## a-InGaZnO4 at a low density of 5.53 g/cm³, O atom (bonded to 3 In and 1 Zn at 2.06 to 2.20 Å), melt-quench model no. 8, without defects
r2SCAN with semicore states results
remark: such values missed their lab check; a learned potential made the glass
¹⁷O quadrupole coupling constant (C_Q): -2.04 MHz